Calculated properties

Formula  Case  Method  Remark  Migration barrier in the easiest direction minus the bulk's, plus the segregation energy [eV]
diffusion of the Si vacancy along the (103)[010] symmetric tilt grain boundary in C11b WSi2  -  r2SCAN meta-GGA  not checked against measurements  -0.75
diffusion of the Si self-interstitial along the Σ11 (113)[1-10] symmetric tilt grain boundary in fluorite CoSi2  -  GGA-PBEsol  not checked against measurements; may depend on the cell's width; the defect's lowest form includes an antisite, and might come apart  -1.73
diffusion of the Ti self-interstitial along the coincidence interface of C54 TiSi2(001) with Ru(0001)  matched at 1:3 surface cells, rotated by 29.9°, Ru strained by 2% and 1.4%, with a the shortest axis and c the longest  r2SCAN meta-GGA  this method missed its lab check; an idealized interface; metastable, as the host can rebuild around the defect; the defect's lowest form includes an antisite, and might come apart; a path might leave an antisite behind  0.46